Computed values

crystal, symmetry, theory, remark, result
MnFeRuAs, F-43m, r²SCAN, "metallic, and in good metals electrons carry most of the heat", Pugh's ductility index (B/G) 2.60; P-wave velocity VP 5.34 km s⁻¹; transverse wave speed cT 2.69 km s⁻¹; mean acoustic wave velocity 3.02 km s⁻¹; Debye temperature 384 K; minimum lattice thermal conductivity 1.1 W m-1 K-1
orthorhombic Ba2OI2, Ibam, r2SCAN+rVV10, -, Vzz(Ba) 16.9 ×10²¹ V/m²; η of the EFG at Ba 0.39; Ba NQCC (absolute value) 96.7 MHz; Ba NQR frequency ν_NQR (highest line) 49.5 MHz; Vzz(O) -0.55 ×10²¹ V/m²; η of the EFG at O 0.17
orthorhombic YSc4Mg2, Cmmm, r²SCAN, -, ħω_p 2.16 eV; RMS Fermi velocity 2.38 ×10⁵ m/s; ρλ 26.6 ×10⁻¹⁶ Ω m²; lowest plasma frequency ωp 1.36 eV; maximum Drude plasma frequency 2.70 eV; figure of merit ρλ along the optimal transport axis 17.8 ×10⁻¹⁶ Ω m²
triclinic Fe2VS4, P-1, r²SCAN, -, ρλ product along the least favorable axis 62.3 ×10⁻¹⁶ Ω m²
monoclinic FrNaFe2Cl8, C2/m, r2SCAN+U+rVV10, -, Fe 3d PDOS per atom integrated over occupied states 5.8; occupied Fe 3d band center relative to the valence band maximum -5.19 eV; Cl 3p PDOS per atom integrated over occupied states 5.6; occupied Cl 3p band center relative to the valence band maximum -1.34 eV
trigonal Ba2InSn6, P-3m1, r²SCAN, -, Vzz(Ba) -2.86 ×10²¹ V/m²; η of the EFG at Ba 0.00; Ba NQCC (absolute value) 16.3 MHz; Ba NQR frequency ν_NQR (highest line) 8.16 MHz; Vzz(In) -3.99 ×10²¹ V/m²; η of the EFG at In 0.00
orthorhombic Sc2Ga2Al, Fdd2, r²SCAN, -, width of the hyperbolic region 0.00 eV; mean interband ε″ (800–2500 nm) 41
Cu3Ga3Te4Se2, Cc, r2SCAN+rVV10, -, Cu 3d PDOS per atom integrated over occupied states 9.8; occupied Cu 3d band center relative to the valence band maximum -2.30 eV; Ga 4s PDOS per atom integrated over occupied states 1.1; occupied Ga 4s band center relative to the valence band maximum -7.61 eV; Ga 4p PDOS per atom integrated over occupied states 1.8; Te 5s PDOS per atom integrated over occupied states 1.7
monoclinic AgGa2O2(PO4), C2/c, r²SCAN, -, density of states effective mass for electrons 0.40 m0; NC (300 K) 6.4e+18 cm^-3; splitting between the lowest and second-lowest conduction bands 2.88 eV; effective mass of a hole (m*h) 7.0 m0; mh* (DOS) 8.9 m0; effective density of states in the valence band at 300 K 6.7e+20 cm^-3
MnFePd4Ga2, P4/mmm, r²SCAN, -, Mn 3d contribution to N(EF) in states per eV per Mn atom 0.19; Fe 3d contribution to N(EF) in states per eV per Fe atom 0.65; Pd 4d contribution to N(EF) in states per eV per Pd atom 0.26; Ga 4s contribution to N(EF) in states per eV per Ga atom 0.058; Ga 4p contribution to N(EF) in states per eV per Ga atom 0.43
monoclinic Pb2Cu(AsO4)2, C2/m, r²SCAN, -, density of states effective mass for electrons 7.3 m0; NC (300 K) 5e+20 cm^-3; splitting between the lowest CB and the next like-spin CB 1.77 eV; effective mass of a hole (m*h) 6.3 m0; mh* (DOS) 7.7 m0; effective density of states in the valence band at 300 K 5.4e+20 cm^-3
orthorhombic Ca4In3Si, Pmm2, r²SCAN, -, mean Ca Bader volume 16.3 Å³; mean In Bader volume 42.6 Å³; mean Si Bader volume 39.6 Å³